Computed values

Task: estimate the DFT (r2SCAN) result for O4PoPu [I4_1/amd, tetragonal].
Answer: total magnetic moment per atom 0.00 Bohr magnetons per atom